compound  symmetry  method  Vzz(Mg) [×10²¹ V/m²]  η of the EFG at Mg  absolute value of eQV_zz/h at the magnesium nucleus [MHz]  frequency of the uppermost Mg NQR line [MHz]  Vzz(In) [×10²¹ V/m²]  η of the EFG at In
Y3Mg2Pd3In  Amm2  r2SCAN  0.58  0.44  2.79  0.807  4.86  0.72